Computed values

Calculations on phosphorus hopping between interstitial positions in IrAl [No. 221] with PBEsol + harmonic transition-state theory on rescaled r2SCAN geometries and vibrations (remark: not checked against measurements; the real crystal is probably full of vacancies, unlike this ideal one; the small cell strains the interstitial, raising its energy; the small cell strains the saddle, raising its energy; most of the impurity would be trapped at vacancies, so a measured diffusivity would be lower) yield a log10 of the diffusivity in m²/s (100 °C) of -15.5, a log10 of the diffusivity in m²/s (400 °C) of -11.7, a log10 of the diffusivity in m²/s (800 °C) of -9.9, an activation energy of diffusion (Arrhenius slope at 400 °C) of 0.64 eV and a log10 of the diffusion prefactor D0 in m²/s (400 °C) of -6.9. Calculations on an excess fluorine atom in a-W2N (average over simulation cells, without tunneling correction) with r2SCAN + harmonic transition-state theory (remark: not checked against measurements; the glass itself settled at a site, which makes this unsure; a most stable site has a host atom moved to another place, and a lower one may have been missed; a cell of the glass isn't fully settled; leaves out a cell with no converged saddle; for H in metallic glasses such barriers are mostly above the measured ones; a learned potential made the glass; may be off by several orders of magnitude) yield a log10 of the diffusivity in m²/s (25 °C) of -56.1, a log10 of the diffusivity in m²/s (100 °C) of -46.2 and a log10 of the diffusivity in m²/s (400 °C) of -28.6. With PBEsol + harmonic transition-state theory on rescaled r2SCAN geometries and vibrations, we obtain for hydrogen hopping between interstitial positions in rhodium aluminide [No. 221] (quantum tunnelling not included) (remark: not checked against measurements) a log10 of the diffusivity in m²/s (100 °C) of -11.7, a log10 of the diffusivity in m²/s (400 °C) of -9.4, a log10 of the diffusivity in m²/s (800 °C) of -8.4, an activation energy of diffusion (Arrhenius slope at 400 °C) of 0.38 eV and a log10 of the diffusion prefactor D0 in m²/s (400 °C) of -6.6. With PBEsol + harmonic transition-state theory on rescaled r2SCAN geometries and vibrations, we obtain for carbon hopping between interstitial positions in trinickel silicide [No. 221] (remark: not checked against measurements) a log10 of the diffusivity in m²/s (100 °C) of -34.4, a log10 of the diffusivity in m²/s (400 °C) of -21.3, a log10 of the diffusivity in m²/s (800 °C) of -15.2, an activation energy of diffusion (Arrhenius slope at 400 °C) of 2.19 eV and a log10 of the diffusion prefactor D0 in m²/s (400 °C) of -4.9.